DFT results

1. clausthalite (lead selenide), substitutional platinum on the lead site, 3.7% Pt: SCAN total magnetization of the cell 1.999 μ_B, maximum spin magnetic moment on a single atom 0.799 μ_B